Simulation summary

| Compound | System | Theory | H–N bond length of the newly formed bond in the product [Å] |
|---|---|---|---|
| TiN(100) (clean surface) | reaction Ru(EtCp)2 → C14H17Ru* + H* (by C-H scission, with the H going to the surface's N; Ru(EtCp)2 = bis(ethylcyclopentadienyl)ruthenium), 1.16 nm² cell | r2SCAN+rVV10 | 1.04 |